DFT results

- C2H6N4Se2 [P21/c], at 1.5 GPa: BEEF-vdW calculated band gap 1.23 eV
- Ta5VAg2 [P-4m2]: DFT-r2SCAN calculated band gap 0.00 eV
- CsB3S5 [P1], uniaxial strain ε = +1.5% along [100]: DFT-HSE06 calculated band gap 3.54 eV
- Sc4SeS3 [Cmmm]: DFT-r2SCAN calculated band gap 0.00 eV
- NiRu7 [P-6m2], -1.5% equibiaxial strain in (10-10): SCAN calculated band gap 0.00 eV
- Cd3Be2STe4 [Cm], [010], [100] shear strain component = +3%: HISS calculated band gap 2.33 eV
- Pt2ZnGe2 [P-3m1], at 6 GPa: DFT-HSE06 calculated band gap 0.00 eV
- CsBrCl2 [P63/mmc], +3% biaxial strain in the (0001) plane: DFT-HSE06 calculated band gap 4.04 eV
- PbS2 (lead disulfide) [P42/nmc]: B3PW91 calculated band gap 0.00 eV
- NiAuAg3In [P-6m2], constrained to the NiAuCu3In lattice: DFT-HSE06 calculated band gap 0.00 eV
- ZrTi2V6 [C2/m], constrained to the ZrTi2Nb6 lattice: HISS calculated band gap 0.00 eV
- Pb3Mg2Se5 [R-3m]: DFT-HSE06 calculated band gap 0.74 eV
- Sc2InS [R-3m], -3% uniaxial strain along [1-100]: WC calculated band gap 0.00 eV
- chalcopyrite silver aluminum diselenide, -0.5% equibiaxial strain in (001): DFT-HSE06 calculated band gap 2.33 eV; vs experiment: unstrained AgAlSe2 (chalcopyrite, I-42d): band gap 2.55 eV
- Pb3S2Te [C2/c]: optPBE-vdW calculated band gap 0.65 eV
- Cs2InCl5 [P4/mmm], uniaxial strain ε = -1% along [100]: DFT (LDA) calculated band gap 2.93 eV